When an InGaAsSb(11-20) slab (space group R3m, rhombohedral) (6.5 Å film) is calculated with GGA-PBE, the electron affinity (EA) is 4.54 eV. When an As dopant on a S site (next to 4 Cd) in MgCd2S3 (space group I-4m2, tetragonal) (1 in 15) is calculated with GGA-PBE, the lattice parameter along the a axis is 4.140 Å, the c lattice constant is 17.69 Å, the mean distance between the dopant and its 4 nearest neighbours is 2.629 Å and the relative change in volume per atom is 1.001 %.